First-principles data

polar orthorhombic (Pca21) ZrO2, (001) film at 0% biaxial strain, uniform polarization reversal through the tetragonal structure; DFT (LDA) (remark: not checked against measurements); activation barrier for ferroelectric switching 42.1 meV per formula unit; Psp (half the switching charge along c) 56.4 μC/cm2